We ran HSE06 on r²SCAN geometries on an In atom (bonded to 6 O; 3.71 Å from the defect) at an O vacancy (charge +2; the missing O was bonded to 3 In and 1 Ga; nearest metals In at 2.2 Å, Ga at 2.2 Å, In at 2.3 Å, In at 2.5 Å and In at 3.3 Å) in amorphous InGaO_x (In/Ga = 3/1) (remark: such values missed their lab check, which had only other elements; a learned potential made the glass; the structure isn't a minimum in HSE06) and found that its quadrupole coupling constant C_Q of ¹¹⁵In is 197 MHz. We ran LAK on r²SCAN geometries on an In atom (bonded to 5 O at 2.07 to 2.23 Å) in amorphous phase of In-Ga-Zn-O with 3:1:1 cation stoichiometry (defect-free, quenched sample 6) (remark: such values missed their lab check, which had only other elements; a learned potential made the glass) and found that its quadrupole coupling constant C_Q of ¹¹⁵In is -160 MHz. When an In atom (bonded to 5 O; 3.92 Å from the defect) at interstitial H (charge +1; as a hydroxyl; nearest metals Zn at 2.4 Å, Ga at 2.4 Å, In at 2.4 Å, Zn at 2.6 Å and In at 2.7 Å) in amorphous phase of In-Ga-Zn-O with 2:1:3 cation stoichiometry is calculated with r2SCAN (remark: such values missed their lab check, which had only other elements; a learned potential made the glass; includes a lasting rearrangement of the glass), the quadrupole coupling constant C_Q of ¹¹⁵In is -202 MHz and the quadrupole asymmetry parameter η is 0.59. We ran LAK on r²SCAN geometries on an In atom (bonded to 6 O at 2.07 to 2.36 Å) in amorphous InZnO_x (In/Zn = 5/1) (defect-free, quenched sample 4) (remark: such values missed their lab check, which had only other elements; a learned potential made the glass) and found that its quadrupole coupling constant C_Q of ¹¹⁵In is -234 MHz. We ran LAK on r²SCAN geometries on an In atom (bonded to 6 O; 2.76 Å from the defect) at interstitial H (charge +1; as a hydroxyl; nearest metals In at 2.5 Å, In at 2.5 Å, In at 2.8 Å, In at 3.0 Å and In at 3.1 Å) in amorphous InGaO_x (In/Ga = 2/1) (remark: such values missed their lab check, which had only other elements; a learned potential made the glass; the sign means little, as η is near 1) and found that its quadrupole coupling constant C_Q of ¹¹⁵In is 273 MHz. We ran LAK on r²SCAN geometries on an In atom (bonded to 5 O; to 4 O without the defect; 3.83 Å from the defect) at an O vacancy holding one H (charge +1; as H on metal; the missing O was bonded to 2 Ga and 1 Zn; nearest metals Ga at 1.7 Å, Zn at 2.2 Å, Ga at 2.2 Å, Zn at 2.8 Å and Ga at 3.2 Å) in amorphous phase of In-Ga-Zn-O with 2:3:1 cation stoichiometry (remark: such values missed their lab check, which had only other elements; a learned potential made the glass; includes a lasting rearrangement of the glass) and found that its quadrupole coupling constant C_Q of ¹¹⁵In is -283 MHz. When an In atom (bonded to 6 O; to 5 O without the defect; 3.44 Å from the defect) at an O vacancy holding two H (charge 0; as two H on metals; the missing O was bonded to 1 In and 2 Zn; nearest metals Zn at 2.0 Å, In at 2.1 Å, Zn at 2.3 Å, In at 3.4 Å and In at 3.4 Å) in amorphous In-Zn oxide (In:Zn = 2:1) is calculated with LAK on r²SCAN geometries (remark: such values missed their lab check, which had only other elements; a learned potential made the glass), the quadrupole coupling constant C_Q of ¹¹⁵In is -258 MHz. When an In atom (bonded to 6 O at 2.09 to 2.51 Å) in amorphous InGaO_x (In/Ga = 1/1) (defect-free, quenched sample 8) is calculated with r²SCAN with semicore states (remark: such values missed their lab check, which had only other elements; a learned potential made the glass; the sign means little, as η is near 1), the quadrupole coupling constant C_Q of ¹¹⁵In is -205 MHz. When an In atom (bonded to 6 O at 2.14 to 2.25 Å) in amorphous phase of In-Ga-Zn-O with 10:1:1 cation stoichiometry (defect-free, quenched sample 5) is calculated with r²SCAN with semicore states (remark: such values missed their lab check, which had only other elements; a learned potential made the glass), the quadrupole coupling constant C_Q of ¹¹⁵In is 82 MHz. We ran r2SCAN on an In atom (bonded to 5 O; 2.97 Å from the defect) at interstitial H (charge -1; as a hydroxyl; nearest metals In at 2.4 Å, In at 2.5 Å, In at 2.7 Å, In at 2.9 Å and In at 2.9 Å) in In2O3 (amorphous) (remark: such values missed their lab check, which had only other elements; a learned potential made the glass; it may ionize in a larger cell; metals trap two of the electrons, and in HSE06 such forms are almost never as stable as charge +1; includes a lasting rearrangement of the glass) and found that its quadrupole coupling constant C_Q of ¹¹⁵In is 218 MHz and its quadrupole asymmetry parameter η is 0.29.